{"compound": "BiSbTe₃", "system": "neutral tellurium-on-bismuth antisite defect in a sheet, 20-site supercell", "method": "SCAN", "remark": "doubtful", "work function [eV]": 4.83}
{"compound": "Ca2Pd4InSn", "system": "(10-10) film, about 8 Å thick, with Sr for the outermost Ca", "method": "HSE12s", "work function [eV]": 3.08}
{"compound": "BIr", "system": "(112̄0) surface slab, ~14 Å thick, outermost Ir replaced by Rh", "method": "LDA", "work function [eV]": 5.20}
{"compound": "HfZr2CN2", "space_group": "I4/mmm", "system": "(001) surface, 13.8 Å film", "method": "LDA", "work function [eV]": 2.53}
{"compound": "CeCoGe", "space_group": "P4/nmm", "system": "(100) face, 4.1 Å thick", "method": "BEEF-vdW", "work function [eV]": 3.13}
{"compound": "PdPtGe", "space_group": "P4/nmm", "system": "(100) surface, 7.7 Å film", "method": "r2SCAN", "work function [eV]": 4.78}
{"compound": "LaPdBi2", "space_group": "P4/nmm", "system": "(101) surface, 8.4 Å film", "method": "PBEsol", "work function [eV]": 4.15}
{"compound": "InPd₂Sr", "space_group": "R3̄m", "system": "(112̄0) face, 11.5 Å thick", "method": "HSE06", "work function [eV]": 3.55}